Computed values

Ni8Sn2Sb (Immm, #71), neutral vacancy on the Ni sublattice (VNi) (10-fold site), 33 atoms per supercell / DFT-PBEsol / density of states N(E) averaged over approximately E_F ± 0.4 eV: 0.804 states/eV per atom
Sr2Mg3GaSn4 (P-4m2, #115), neutral B in an interstitial position (B(i)), 30-atom simulation cell, with respect to the elemental phases / BEEF-vdW (remark: doubtful: it includes the strain energy of another functional's geometry) / E_f: 2.18 eV
ZrW2Cr2MoN6 (P312, #149) / MACE-MPA-0 (machine-learned potential) / bulk modulus B: 303 GPa
Sc5Ga3 (C2/m), Al substituting for Ga (site 2 of 2), 1 in 12 / DFT-PBEsol / density of states N(E) averaged over approximately E_F ± 0.4 eV: 0.997 states/eV per atom
Y4Ru2Ag (0001) (R-3m, #166), t_film = 7.7 Å / optB88-vdW / density of states N(E) averaged over approximately E_F ± 0.2 eV: 0.575 states/eV per atom
Y2ZnO4 (C2/m, #12), Bi substituting for Y (BiY) (site 2 of 2), on 1 of 8 sublattice sites / PET-OMat-S (machine-learned potential) / ΔE_sub: 6.29 eV
OsRuFe2P4 (Pm, #6) / SevenNet-0 (machine-learned potential) (remark: doubtful: it relaxed to a cell whose proportions differ from the given one's by over 8%) / bulk modulus B: 203 GPa
Zr4AsS5 (C2/m) / DFT-r2SCAN / density of states N(E) averaged over approximately E_F ± 0.4 eV: 0.416 states/eV per atom
Ti2Ru2NiAl (P3m1, #156), neutral vacancy on the Ru sublattice (VRu) (next to 3 Al, 3 Ni, 3 Ru and 5 Ti), 36 atoms per supercell / DFT-HSE06 / density of states N(E) averaged over approximately E_F ± 0.4 eV: 0.530 states/eV per atom
scheelite-type HfGeO4, As substituting for O (AsO), on 1 of 16 sublattice sites / BEEF-vdW / net μ_spin per cell: 1 Bohr magnetons / largest on-site spin moment: 0.223 Bohr magnetons
MgCdZn3Te5 (Imm2), (100) surface, 8.8 Å film / MS2 (remark: doubtful: it includes the strain energy of another functional's geometry) / surface energy σ: 0.31 J/m2
IrB (010) (Pnma, #62), t_film = 3.8 Å / DFT-HSE06 / density of states N(E) averaged over approximately E_F ± 0.4 eV: 0.190 states/eV per atom